At the HSE06 level, ScZr₄Cd (Cmmm) (remark: doubtful: it relaxed to a cell whose proportions differ from the given one's by over 8%) shows a volume of 23 Å³ per atom.

According to r²SCAN, LiLuS2 (P-3m1) has a formation energy of -2.1 eV per atom.

At the SevenNet-0 (machine-learned potential) level, ZrTaRh₂ (P4/mmm) (remark: doubtful: it relaxed to a cell whose proportions differ from the given one's by over 8%) shows a volume of 18 Å³ per atom.

At the PBEsol level, TiW (P21/m) shows a phonon-limited resistivity at 300 K of 22 μΩ cm.